Calculated properties

Crystal  Symmetry  Method  Result
Li₆MnN₄  P4̄3m  r²SCAN  D_calc 2.29 g/cm³; signed distance to the hull of all other phases (positive above) 35 meV per atom; cohesive energy (E_coh) 3.51 eV per atom; density of states at the Fermi level 0.24 per eV per atom
YGeO₃  P1̄  r²SCAN  D_calc 4.96 g/cm³; signed distance to the hull of all other phases (positive above) 43 meV per atom; cohesive energy (E_coh) 6.10 eV per atom